DFT results

AgSnSb in F-43m; PET-OMat-S (machine-learned potential); formation energy: 0.0 eV atom⁻¹
Nb2AsP in No. 44; PBEsol; formation energy: -0.9 eV atom⁻¹
Si5C4Ge in No. 82; optB88-vdW (remark: doubtful: it includes the strain energy of another functional's geometry); formation energy: 0.0 eV atom⁻¹
Mg2CdZnSe4 in No. 38; r2SCAN+D3(BJ); formation energy: -1.1 eV atom⁻¹
MnPSe in No. 31; r²SCAN; formation energy: -0.3 eV atom⁻¹
YMo2Si2C in No. 123; rSCAN; formation energy: -0.5 eV atom⁻¹
CsK3Au2BiSb in No. 6; PBEsol; formation energy: -0.4 eV atom⁻¹
YNi2Zn3 in No. 191; SOGGA; formation energy: -0.4 eV atom⁻¹
AgTaNb2W4 in C2/m; BEEF-vdW; formation energy: 0.2 eV atom⁻¹
CaMgPtGaO6 in No. 146; PBEsol; formation energy: -1.8 eV atom⁻¹
Hf3TaS6TeSe in No. 8; LDA (remark: doubtful: it includes the strain energy of another functional's geometry); formation energy: -1.4 eV atom⁻¹
Au3P2 in P-4m2; HSE06; formation energy: 0.3 eV atom⁻¹
CaTiB4 in P6/mmm; RPA@r2SCAN; formation energy: -0.6 eV atom⁻¹
InAl3AsP3 in R3m; PBEsol; formation energy: -0.4 eV atom⁻¹
Ta2AsP in No. 8; PET-MAD-S 1.6 (machine-learned potential); formation energy: -0.8 eV atom⁻¹
NaGaSnO4 in No. 82; PBEsol; formation energy: -1.7 eV atom⁻¹
BaAuSi3 in I4mm; AM05; formation energy: -0.5 eV atom⁻¹
TaAu in No. 59; HSE06 (remark: doubtful: it includes the strain energy of another functional's geometry); formation energy: -0.1 eV atom⁻¹
Ta3Ge2Si4 in No. 21; HSE06; formation energy: -0.4 eV atom⁻¹
Y3CuZn2 in P-3m1; PBEsol; formation energy: -0.3 eV atom⁻¹
GeSbS3 in No. 160; HSE06 (remark: doubtful: it includes the strain energy of another functional's geometry); formation energy: -0.1 eV atom⁻¹
FeCo2AlC in No. 123; revTPSS (remark: doubtful: it includes the strain energy of another functional's geometry); formation energy: -0.2 eV atom⁻¹
MgCd4S2Se3 in No. 160; MS-PBEl; formation energy: -0.7 eV atom⁻¹
YScOSe2 in P4/nmm; MACE-MPA-0 (machine-learned potential); formation energy: -2.4 eV atom⁻¹